Q: What does r²SCAN-L give for NbRh2 [Fd-3m, no. 227]?
A: The volume is 15.7 Å³/atom.